First-principles data

AgCu3O2 (space group R-3m) / MACE-MPA-0+D3(BJ) (machine-learned potential) / lowest optical phonon at the zone centre (negative if imaginary): 46.17 cm⁻¹
I1 N1 Sr2 (space group R-3m, no. 166) / SevenNet-0 (machine-learned potential) / lowest optical phonon at the zone centre (negative if imaginary): 62.63 cm⁻¹
Co1 Ge2 Pd3 Si2 (space group P4mm, no. 99) / PET-OMat-S (machine-learned potential) / lowest optical phonon at the zone centre (negative if imaginary): 39.32 cm⁻¹
calomel (HgCl), on the lattice of HgBr / PBEsol+D3(BJ) (remark: doubtful: it relaxed to a cell whose proportions differ from the given one's by over 8%) / lowest optical phonon at the zone centre (negative if imaginary): 27.62 cm⁻¹
NaI (space group Fm-3m), -3% uniaxial strain along [111] / PBE+D3 / lowest optical phonon at the zone centre (negative if imaginary): 125.2 cm⁻¹
Cu1 O1 Se1 V1 (space group Pmm2, no. 25) / PET-OMat-S (machine-learned potential) (remark: doubtful: it relaxed to a cell whose proportions differ from the given one's by over 8%) / lowest optical phonon at the zone centre (negative if imaginary): 74.71 cm⁻¹
Co1 Ti2 (space group Fm-3m, no. 225) / MACE-MPA-0 (machine-learned potential) / lowest optical phonon at the zone centre (negative if imaginary): 200.8 cm⁻¹
ordered Cd₀.₅Zn₀.₅S (space group P3m1, no. 156), on the lattice of CdZnSe2 / PBEsol / lowest optical phonon at the zone centre (negative if imaginary): 60.93 cm⁻¹
ordered Sn₀.₁₂₅Si₀.₃₇₅Ge₀.₅ (space group Amm2, no. 38), -2% biaxial strain in the (001) plane / PBE / lowest optical phonon at the zone centre (negative if imaginary): 40.52 cm⁻¹
BiSbSeTe2, sheet, +1% biaxial strain in its plane / PBE / lowest optical phonon at the zone centre (negative if imaginary): 35.23 cm⁻¹
Ga4N3Sb (space group Amm2) / SevenNet-l3i5 (machine-learned potential) / lowest optical phonon at the zone centre (negative if imaginary): -36.57 cm⁻¹
N5 Sc4 Y1 (space group R-3m, no. 166) / SevenNet-0 (machine-learned potential) / lowest optical phonon at the zone centre (negative if imaginary): 100.3 cm⁻¹
Mg2 N2 Pb1 (space group P-3m1, no. 164), on the lattice of CaMg2N2 / PBE / lowest optical phonon at the zone centre (negative if imaginary): 89.65 cm⁻¹
Sc3 Zn1 (space group Pm-3m, no. 221) / rev-vdW-DF2 / lowest optical phonon at the zone centre (negative if imaginary): 120.9 cm⁻¹
ordered Ge₂.₅Sn₀.₅N₄ (space group I-4, no. 82) / PET-MAD-S 1.6 (machine-learned potential) / lowest optical phonon at the zone centre (negative if imaginary): 117.0 cm⁻¹
Cs1 Cu1 Na2 Se2 (space group P4mm, no. 99) / PBEsol / lowest optical phonon at the zone centre (negative if imaginary): -52.33 cm⁻¹
half-Heusler ThPtSn / PBEsol / lowest optical phonon at the zone centre (negative if imaginary): 113.1 cm⁻¹
ordered In₀.₅Ga₀.₅Sb (space group P3m1, no. 156) / PBEsol+D3(BJ) / lowest optical phonon at the zone centre (negative if imaginary): 28.13 cm⁻¹
NbMoAl10 (space group P312) / PET-OMat-S (machine-learned potential) / lowest optical phonon at the zone centre (negative if imaginary): 152.0 cm⁻¹
N2 Ta1 Ti1 (space group P-3m1, no. 164) / PET-OMat-S (machine-learned potential) / lowest optical phonon at the zone centre (negative if imaginary): 166.0 cm⁻¹
Ca2 O6 Ta1 Ti1 (space group I4/m, no. 87) / MACE-MPA-0 (machine-learned potential) / lowest optical phonon at the zone centre (negative if imaginary): -127.1 cm⁻¹
Mo1 S1 Se1 (space group P-6m2, no. 187) / SevenNet-0+D3(BJ) (machine-learned potential) / lowest optical phonon at the zone centre (negative if imaginary): 20.20 cm⁻¹
B2 N1 P1 (space group P3m1, no. 156) / GFN1-xTB (tight binding) / lowest optical phonon at the zone centre (negative if imaginary): -140.2 cm⁻¹
Ge1 O7 Sc2 Si1 (space group Cm, no. 8) / MACE-MPA-0 (machine-learned potential) / lowest optical phonon at the zone centre (negative if imaginary): 91.61 cm⁻¹